With r²SCAN, we obtain for CaAl$_{2}$Te$_{2}$Se$_{2}$ (space group Pnc2, no. 30) (remark: doubtful) a hole effective mass m$_{h}$* harmonically averaged over directions of 0.752 m_e.
With r²SCAN, we obtain for Rb$_{3}$WO$_{3}$F$_{3}$ (space group R3, no. 146) a lowest optical-branch frequency at the BZ center (negative for an imaginary mode) of 53.65 cm^-1, an average ε$_{∞}$ of 2.410, a direction-averaged n(0) of 1.552 and a birefringence Δn (n$_{e}$ − n$_{o}$) of -0.058.
Calculations on YAuO$_{2}$ (space group R-3m, no. 166) with PBEsol (remark: without LO-TO splitting) yield a highest optical phonon frequency at Γ of 657 cm^-1.
With r²SCAN, we obtain for Au$_{2}$Ag$_{2}$SnSb (space group I4mm, no. 107) (on the lattice of Au2Cu2SnSb) a DOS near E$_{F}$ (about ±0.2 eV) of 0.276 states/eV per atom.
Calculations on Mg$_{2}$GaSn (space group I4/mmm, no. 139) with PET-MAD-S 1.6 (machine-learned potential) yield a polycrystalline shear modulus in the Voigt-Reuss-Hill approximation of 16.01 GPa, an E$_{Hill}$ of 43.20 GPa, a C$_{11}$ of 66.69 GPa, a C$_{12}$ of 38.30 GPa, a C$_{13}$ of 31.52 GPa and a C$_{33}$ of 97.34 GPa.
With r2SCAN+rVV10, we obtain for Mg$_{4}$SnSe$_{2}$Te$_{3}$ (space group R3m, no. 160) (+2% biaxial strain in the (0001) plane, other dimensions held) a strain energy of 7.681 meV per atom and a half-trace of the in-plane stress tensor (compression negative) of 2.366 GPa.
Calculations on Sc2SiAl (space group Pmma) with BEEF-vdW yield a DOS near E$_{F}$ (about ±0.2 eV) of 0.785 states/eV per atom.
With PET-MAD-S 1.6 (machine-learned potential), we obtain for GaAl$_{3}$As$_{3}$Sb (space group P3m1, no. 156) (+1.2% biaxial strain in the (0001) plane) (remark: without LO-TO splitting) a highest optical phonon frequency at Γ of 370 cm^-1.